Simulation summary

## copper zinc selenide CuZnSe2 (R3m), +2% biaxial strain in the (0001) plane
r2SCAN results
mean atomic volume: 22 A^3/atom

## lead cadmium tin sulfide Pb3CdSn2S6 (Cmmm), +1.5% biaxial strain in the (100) plane, other dimensions held
PBEsol results
remark: doubtful: the average over energy may be far from the value at the Fermi level itself, and can even change the other way
DOS near EF (about ±0.4 eV): 0.053 states/eV per atom

## BiBr (bismuth monobromide) (C2/m)
r²SCAN+D3(BJ) results
mean atomic volume: 35 A^3/atom

## WTaS2Se2 (P-6m2), +2.25% shear strain between [11-20] and [0001]
optB88-vdW results
DOS near EF (about ±0.2 eV): 0.437 states/eV per atom
strain energy: 0.328 meV atom⁻¹
σ_shear: 0.231 GPa